Simulation summary

| Compound | Space group | System | Theory | Remark | Result |
|---|---|---|---|---|---|
| amorphous GeSe2 network | - | one NH3 molecule, site of lowest insertion energy in one supercell, nearest atom of the unperturbed glass 3.22 Å from its center, tightest contact N–Ge 2.15 Å | r2SCAN+rVV10 | not checked against measurements; a learned potential made the glass; bonds of the glass change | E(host + dissolved gas) − E(host) − E(free gas) -0.80 eV; zero-point correction to the dissolution energy 0.11 eV |
| zinc-blende GaAs | #216 | substitutional Se on the As site adjacent to a Ga-on-As antisite defect, charge state -1 | r2SCAN | such values missed their lab check; one k-point can split like atoms by about 0.3 eV | As 3d initial-state CLS (binding-energy scale, perfect-crystal reference) of one atom at a distance of 3.5 Å from the defect centre -0.26 eV; mean As 3d BE shift vs. defect-free bulk in the initial-state approximation (4 atoms 5.3 Å from the defect centre, lower-valued of 2 groups at this distance) -0.37 eV; initial-state ΔEB(As 3d) w.r.t. perfect crystal (avg. of 2 atoms at r = 5.3 Å from defect center, higher-valued of 2 site types at this r) -0.04 eV; arsenic 3d initial-state core-level shift (CLS) in binding energy with respect to the pristine crystal, for the one atom with the lower value among 2 inequivalent types 6.0 Å from the center of the defect -0.37 eV; initial-state As 3d core-level shift (CLS, binding-energy scale) from pristine bulk for one atom in the shell 6.0 Å from the defect center, higher in value of the shell's 2 site classes -0.03 eV |
| amorphous Ga-Zn-O with Ga:Zn = 5:1 | - | O atom (bonded to 3 Ga; 3.13 Å from the defect) at an O vacancy with one H 2.2 Å away (charge -1; as H on metal; the missing O was bonded to 2 Ga and 1 Zn; the metals nearest to the vacant site are Ga at 1.6 Å, Ga at 1.7 Å, Zn at 2.4 Å, Ga at 3.0 Å and Ga at 3.1 Å) | r2SCAN | such values missed their lab check; a learned potential made the glass; metals trap two of the electrons | ¹⁷O C_Q 4.80 MHz; electric field gradient asymmetry parameter 0.36 |
| a-InGaZnO (In:Ga:Zn = 1:2:1) | - | O atom (bonded to 3 In and 1 Zn; to 3 In without the defect; 3.24 Å from the defect) at an O vacancy (charge 0; the missing O was bonded to 1 In and 2 Ga; nearest metals Ga at 1.6 Å, Ga at 1.6 Å, In at 2.9 Å, Ga at 3.1 Å and Zn at 3.1 Å) | HSE06 on r2SCAN geometries | such values missed their lab check; a learned potential made the glass; the sign means little, as η is near 1 | ¹⁷O C_Q -3.29 MHz |
| Mo3Si | #223 | free-standing 1.12 nm thick (110) film, 13-atomic-layer slab with two Si-terminated surfaces | r2SCAN | - | g(EF), electronic density of states per atom at the Fermi level 0.497 states/(eV atom) |
| monoclinic HfO2 | #14 | interstitial Cu adjacent to substitutional In on the Hf site, charge -1, spin 1/2, about C1 symmetry, nucleus: In with 7 O at 2.16 to 2.34 Å and 1 Cu at 2.58 Å, part of the defect, 2.58 Å from the atom with the most spin | HSE06 | this charge is never the stable one; the isotropic part lacks core polarization | Fermi contact hyperfine parameter a of ¹¹⁵In 17.9 MHz; anisotropic ¹¹⁵In hyperfine interaction constant b (A∥ = a + 2b) -0.53 MHz |
| gaseous TeI4 | - | name: tellurium tetraiodide | binary-encounter-Bethe (BEB) theory on G0W0 levels//ωB97X-D3(BJ) | this method missed its lab check | peak value of the total electron ionisation cross-section Q_ion 28.5 Å² |
| low quartz (SiO2) | - | substitutional Sn on the Si site adjacent to substitutional Al on the Si site, spin magnetic moments of 1 and 0 μB in charge states 0 and -1, respectively | DD-r2SCAN | the pair isn't bound at some charges; from an extrapolated curve; such barriers missed their lab check, and real ones can be far lower | height of the crossing point above the initial-state minimum in the configuration coordinate diagram, hole capture at q = -1 0.78 eV |
| amorphous In-Zn-O with In:Zn = 5:1 | - | In atom (neighbours O at 2.04, 2.11, 2.31 and 2.39 Å; H at 1.78 Å; nearest metal In at 3.23 Å; 1.78 Å from the defect) at an O vacancy holding one H (charge +1; as H on metal; the missing O was bonded to 3 In; nearest metals In at 2.1 Å, In at 2.3 Å, In at 2.4 Å, Zn at 3.1 Å and In at 3.8 Å) | LAK on r2SCAN geometries | such values missed their lab check, which had only other elements; a learned potential made the glass; the sign means little, as η is near 1 | QCC C_Q for In-115 325 MHz; electric field gradient asymmetry parameter 0.91 |
| gaseous Ru(vtms)(CO)3 | - | name: tricarbonyl(vinyltrimethylsilane)ruthenium | binary-encounter-Bethe (BEB) theory on Hartree-Fock orbitals with an ωB97M-V threshold | not checked against measurements | total ionization cross section at an incident electron energy of 8 eV 0.0631 Å²; total ionization cross section at an incident electron energy of 10 eV 0.529 Å²; total ionization cross section at an incident electron energy of 12 eV 1.32 Å²; total ionization cross section at an incident electron energy of 15 eV 3.48 Å²; total ionization cross section at an incident electron energy of 20 eV 8.87 Å²; total ionization cross section at an incident electron energy of 30 eV 18.1 Å² |
| oxidation of the In–P bond in the InP cluster model In(OH)2(H2O)-PH2 by H2O2 in aqueous solution | - | 4 further explicit waters, etchant at 1 mol/L, a second alternative to the lowest path found, multistep oxidation | LC-ωPBE-D3(BJ)/SMD//B3LYP-D4 | this method missed its lab check; the metal has fewer neighbors than in many solids, so may react far more easily than its film; the metal may hold too few waters; ωB97M-V's barriers on metals are below measured ones | activation free energy at 25 °C (largest rise from the reactants or any earlier minimum) 164.7 kJ/mol |
| ferroelectric Pca2_1 HfO2(111) film sandwiched between Ru(0001) electrodes under short-circuit conditions | - | 6 cation planes thick, hcp Ru strained to fit the film, abrupt single-domain model, polarization counted from cubic fluorite, with 1/2 O removed and 1/2 F added for each outermost cation at its top interface, polarized away from the top interface | LDA on r2SCAN+rVV10 geometries | not checked against measurements | through-thickness electric field in the film (positive along P, negative against it) 3.0 MV/cm |
| the gas-phase protolysis ScCl3 + CH3SH → Sc(CH3S)Cl2 + HCl | - | - | ωB97X-D3(BJ) | - | distance between the newly bonded Sc and S atoms in the first product 2.34 Å; MBO(Sc–S) for the new bond in the first product 1.20; net atomic charge of Sc in the first product by Hirshfeld partitioning 0.64 e; H-Cl distance (new bond, second product) 1.28 Å; second-product Mayer bond order for the newly created H–Cl bond 0.99 |
| AlN(10-10) with one NH2 adsorbed at each top-layer Al site and one H at each top-layer N site | - | N atom (in C2H8AlN2; bonded to H, N and Al; accepting 2 H bonds from N, donating an H bond to N) of the adsorbed product of the step N-AlEt2* + N2H4 → N-AlEt(NHNH2)* + C2H6 (earlier: AlEt3 monomer binds at N-H and loses Et as C2H6), adsorbate coverage of 1.08 per nm² | HSE06 ΔSCF on r2SCAN+rVV10 geometries | its lab check passed, but had no case like this; the product may have lower forms | N 1s BE (vs. E_vac of the adsorbate-free surface, one-point calibration to experiment) 402.26 eV; EB(N 1s) − EB(substrate N 1s) 1.32 eV |
| a single Zn adatom at an A step (with a square microfacet) of Re(0001) | - | - | transition-state theory on RPBE with r2SCAN+rVV10's prefactor | the same calculation in r2SCAN+rVV10 missed its lab check on barriers | Γ_hop per path for step descent at 25 °C 5.4e+09 s⁻¹; Γ_hop per path for step descent at 100 °C 1.8e+10 s⁻¹; Γ_hop per path for step descent at 250 °C 7.5e+10 s⁻¹ |
| amorphous In-Ga-Zn oxide (In:Ga:Zn = 1:4:1) | - | O atom (bonded to 1 In, 1 Ga and 1 Zn; 2.42 Å from the defect) at interstitial H (charge +1; as a hydroxyl; nearest metals Ga at 2.3 Å, In at 2.8 Å, Ga at 3.0 Å, Zn at 3.1 Å and Ga at 3.2 Å) | r2SCAN | not checked against measurements; a learned potential made the glass; includes a lasting rearrangement of the glass; without the cell's charged background, about 0.2 eV higher per unit of positive charge; with the core hole its sign may differ | initial-state O 1s core-level shift (CLS) from the mean O binding energy in the defect-free film -0.64 eV; initial-state oxygen 1s core-electron binding energy minus that of the same atom without the defect 0.14 eV |